Calculated properties

formula  case  functional  remark  log10 of the gas-surface reaction rate in s⁻¹ per free site at a reactant gas pressure of 1 Torr and 100 °C  log10 of the gas-surface reaction rate in s⁻¹ per free site at a reactant gas pressure of 1 Torr and 200 °C  log10 of the gas-surface reaction rate in s⁻¹ per free site at a reactant gas pressure of 1 Torr and 300 °C  log10 of the gas-surface reaction rate in s⁻¹ per free site at a reactant gas pressure of 1 Torr and 400 °C
SiO2(101) surface (α-cristobalite) bearing 4.9 OH/nm² as single silanols  reaction O-ZnCl* + H → O-Zn* + HCl (ligand's removal by a hydrogen atom; following O-H* + ZnCl2 → O-ZnCl* + HCl; the grafted Zn is bonded to one O and one OH of the surface), in-plane supercell area 1.63 nm²  transition-state theory on HSE06-D3(BJ)//r2SCAN+rVV10  not checked against measurements  -1.7  -0.1  0.8  1.5